AuPSb2 (Pmm2) was studied in r2SCAN meta-GGA, where its CIELAB lightness L* equals 85, its a* (CIELAB colour) equals 2, its CIELAB b* equals -5 and its CIELAB chroma C* equals 6.
K2P3Rb2 (Cmcm) was studied in r²SCAN+rVV10, where its average partial charge on rubidium by Bader partitioning equals 0.72 e, its average partial charge on potassium by Bader partitioning equals 0.75 e and its average partial charge on phosphorus by Bader partitioning equals -0.98 e.